DFT results

Σ3 (110)/(114)[11̄0] asymmetric tilt grain boundary in rock-salt HfN | r2SCAN (remark: not checked against measurements; may include another fault beside the boundary; a lower structure may exist) | ΔV/A: 0.51 Å
the Si-rich antiphase boundary on (0 0 1) with displacement vector 1/3[0 0 1] in C11b WSi2 | r2SCAN | excess volume per area (against the perfect crystal with as many atoms): -0.18 Å | nearest-neighbour Si–Si spacing (minimum): 2.42 Å | closest Si-W approach: 2.57 Å | nearest-neighbour W–W spacing (minimum): 3.21 Å